scandium oxide (Sc₂O) (I4₁/amd, No. 141), (100) face, 10.9 Å thick film
functional: r²SCAN+D3(BJ)-ATM
surface energy: 1.46 J/m²

MgCd2Zn2S5 (Imm2), (010) surface, 7.9 Å film
functional: HSE06
surface energy: 0.45 J/m²

zinc hafnium nitride (ZnHfN₂) (P3m1, No. 156), (112̄0) face, 4.8 Å thick film
functional: PBEsol
surface energy: 1.79 J/m²

scheelite-type BaMoO4 (I41/a), (001) surface, 12.6 Å film
functional: HSE06
surface energy: 0.35 J/m²

ordered Mg₁.₅Zn₁.₅La (112̄0) surface (R3m, No. 160), 7.5 Å thick film
functional: PET-OMAD-S (machine-learned potential)
surface energy: 0.70 J/m²

LiZrRhSn intermetallic (F4̄3m, No. 216), (110) face, 9.0 Å thick film
functional: optB88-vdW
remark: doubtful: it includes the strain energy of another functional's geometry
surface energy: 1.59 J/m²

sodium niobium selenide (Na₃NbSe₄) (I4̄3m, No. 217), (001) face, 7.4 Å thick film
functional: HSE06
surface energy: 0.15 J/m²

TiTa₄Nb₅ intermetallic (P4/mmm, No. 123), (110) face, 9.3 Å thick film
functional: rev-vdW-DF2
remark: doubtful: it includes the strain energy of another functional's geometry
surface energy: 2.38 J/m²